Simulation summary

With r²SCAN, we obtain for orthorhombic As1 Sb2 Zr6 in Amm2, no. 38 an interband part of Im ε(ω) at a photon energy of 0.5 eV of 39, an interband part of Im ε(ω) at a photon energy of 0.75 eV of 37, an interband part of Im ε(ω) at a photon energy of 1 eV of 31, an interband part of Im ε(ω) at a photon energy of 1.25 eV of 36, an interband part of Im ε(ω) at a photon energy of 1.5 eV of 36 and an interband part of Im ε(ω) at a photon energy of 2 eV of 24.

With r²SCAN, we obtain for monoclinic Fe2 Se3 in C2/m, no. 12 a second-order elastic constant C46 of -2.5 GPa.

Calculations on tetragonal Ir1 Mn1 O4 in I41md, no. 109 with r²SCAN+U yield a mean Mn Bader volume of 7.0 Å3, a mean Ir Bader volume of 11.6 Å3 and a mean O Bader volume of 10.6 Å3.

Calculations on Sr2Cu2ZrS5 in C2/m with r²SCAN yield a second-order elastic constant C11 of 97.7 GPa, a second-order elastic constant C12 of 39.6 GPa, a second-order elastic constant C13 of 47.7 GPa, a second-order elastic constant C22 of 145 GPa, a second-order elastic constant C23 of 30.2 GPa and a second-order elastic constant C33 of 91.9 GPa.

Calculations on monoclinic Ag1 Au3 Cu1 in C2/m, no. 12 with r²SCAN yield a resistivity–mean free path product along the worst axis of 11.5 ×10⁻¹⁶ Ω m².

Calculations on triclinic Ba4 Ge1 N4 in P-1, no. 2 with r²SCAN yield a hole effective mass at 13° from the b axis of 1.7 m_e, a hole mass mh at 8 degrees from [101] of 2.9 m_e and a hole mass mh at 28 degrees from [10−1] of 7.1 m_e.

Calculations on orthorhombic Ga2 Rh1 Zr1 in Cmcm, no. 63 with r²SCAN yield a second-order elastic constant C44 of 71.4 GPa, a second-order elastic constant C55 of 107 GPa and a second-order elastic constant C66 of 46.1 GPa.

Calculations on YMg5Pd in Cmcm with r²SCAN yield a modulus of rigidity of 23.2 GPa, a Young's modulus of 60.7 GPa, a Poisson's ratio of 0.31, a calculated density of 3.41 g/cm³, a bulk modulus B of 51.8 GPa and a universal anisotropy index A^U of 2.7.

With HSE, we obtain for monoclinic Ga1 In1 O5 Sn1 in P2/m, no. 10 a theoretical minimum direct band gap of 3.26 eV, a theoretical E_gap with SO coupling of 3.26 eV and a theoretical minimum direct band gap with spin-orbit coupling of 3.26 eV.

With r²SCAN+rVV10, we obtain for triclinic As1 Br1 F10 in P-1, no. 2 an EFG Vzz (As) of -5.92 ×10²¹ V/m², an electric field gradient asymmetry η at the arsenic nucleus of 0.57, an unsigned quadrupole coupling constant (QCC) of As of 44.5 MHz, a highest nuclear quadrupole resonance frequency of arsenic of 23.4 MHz, an EFG Vzz (Br) of -27.8 ×10²¹ V/m² and an electric field gradient asymmetry η at the bromine nucleus of 0.50.

With r²SCAN, we obtain for Y2Nb3Si4 in P21/c an unscreened intraband plasma energy of 2.38 eV, a minimum principal-axis bare plasma energy ħω_p,min of 2.13 eV, an energy of the lowest plasmon mode of 17.70 eV, a solar-weighted absorptance of an optically thick sample of 48 %, a luminous transmittance T_lum for a 10 nm thin film of 26 % and a spectral extent of optical hyperbolicity of 0.00 eV.

Calculations on cubic Br3 C1 Li1 N2 Sr2 in Fd-3m, no. 227 with r²SCAN with spin–orbit coupling yield a spin splitting of the valence band of 0.00 meV, an α (VB spin splitting) of 0.00 eV Å, a CB spin splitting of 0.00 meV and a conduction-band spin-splitting constant α of 0.00 eV Å.

Calculations on FeCo2Ir in Fm-3m with r²SCAN yield a CIE L* of 81, a colour parameter a* of 0.00, a colour coordinate b* of 1 and a CIE 1976 a,b chroma of 1.

Calculations on cubic In1 Pt1 Ru1 Sc1 in F-43m, no. 216 with r²SCAN yield an unscreened intraband plasma energy of 2.79 eV, an energy of the lowest plasmon mode of 13.29 eV, a solar-weighted absorptance of an optically thick sample of 46 %, a luminous transmittance T_lum for a 10 nm thin film of 30 % and an average interband ε₂ between 800 and 2500 nm of 40.

Calculations on Mn6Zn2CN in P4/mmm with r²SCAN yield a distance between the nearest manganese and nitrogen atoms of 1.96 angstrom, a distance between the nearest manganese and carbon atoms of 1.97 angstrom and a distance between the nearest manganese and zinc atoms of 2.74 angstrom.

Calculations on monoclinic C13H15N3O3 in Cc, no. 9 with r²SCAN+rVV10 yield a formation energy of -0.3 eV atom⁻¹.

Calculations on monoclinic As2 Eu1 K3 O8 in P21/m, no. 11 with r²SCAN yield a magnetization M of 0.4 Bohr magnetons per atom.

With r²SCAN, we obtain for monoclinic Cu2 La2 Ni1 in C2/m, no. 12 a Fermi-level density of states of 0.55 per eV per atom.

Calculations on CaYCuTe2Se in Cmcm with r²SCAN+rVV10 yield a linear pressure coefficient of Eg of -39.9 meV/GPa, a theoretical band gap volume deformation potential of 2.08 eV, a theoretical direct-gap volume deformation potential aV of 1.50 eV and a bulk modulus B of 52.3 GPa.

Calculations on RbLaCdSe3 in Cmcm with r²SCAN+rVV10 yield a centroid of the occupied Cd 4d PDOS (E_VBM = 0) of -7.87 eV, an occupation n_4p per Se atom of 4.9 and a centroid of the occupied Se 4p PDOS (E_VBM = 0) of -1.30 eV.

With r²SCAN, we obtain for orthorhombic Al1 Rh2 Zr2 in Immm, no. 71 a Zr 4d projected DOS at the Fermi level (states/eV per Zr atom) of 1.15, a Rh 4d projected DOS at the Fermi level (states/eV per Rh atom) of 0.33 and an Al 3p projected DOS at the Fermi level (states/eV per Al atom) of 0.46.

With HSE, we obtain for monoclinic Ag5 F6 K1 in C2/m, no. 12 a theoretical minimum direct band gap of 2.01 eV and a theoretical E_gap with SO coupling of 1.97 eV.

With r²SCAN, we obtain for tetragonal Cu1 Ti3 Zn12 in P4/mmm, no. 123 a distance between the nearest copper and zinc atoms of 2.59 angstrom, a Zn–Zn nearest-neighbor distance of 2.59 angstrom and a distance between the nearest titanium and zinc atoms of 2.71 angstrom.

With r²SCAN, we obtain for NaSeO2Br in P21/m a mean atomic volume of 18 Å³ per atom.